Simulation summary

| crystal | symmetry | method | volume [Å³/atom] |
|---|---|---|---|
| monoclinic K2HgPu3O12 | C2/m, monoclinic | DFT-r2SCAN | 16.8 |
| Sr2MgNiSn6 | P-3m1 | DFT-r2SCAN | 26.8 |
| HfTa2AlC2 | P63/mmc | DFT-r2SCAN | 13.7 |
| orthorhombic Rb2UOS3 | Immm, orthorhombic | r2SCAN+rVV10 | 26.7 |